{"formula": "Ru(hfac)2(CO)2 adsorbed on Ru(0001)", "case": "hfac: hexafluoroacetylacetonate", "xc": "rev-vdW-DF2", "remark": "this method missed its lab check", "adsorption energy (negative values indicate binding) [eV]": -3.35, "formation energy with Ru(s), CH4(g), H2O(g), HF(g) and H2(g) as reference species [eV]": 19.74}
{"formula": "amorphous Ta2O5 with 4.7 OH per nm²", "case": "reaction MoOCl4 → MoOCl3* + Cl* (with one of the surface's O pulled off it and onto the Mo), 1.27 nm² cell, gas at 10 Pa", "xc": "transition-state theory on rev-vdW-DF2//r2SCAN+rVV10", "remark": "this method missed its lab check on sticking probabilities; a lower path may exist; includes a surface proton's move; one patch of a glass that a learned potential made; the slab has a lower form; with estimated vibrations", "decadic logarithm of the rate coefficient in s⁻¹ for reaction out of the adsorbed state at 250 °C": 8.1}